DFT results

## orthorhombic KGd2CuS4 (Cmcm, no. 63)
DFT (r2SCAN) results
highest magnetic moment on any atom: 6.95 μB
saturation magnetic polarisation Js: 0.00 T
E(lowest non-FM order) − E(FM): -4 meV per magnetic atom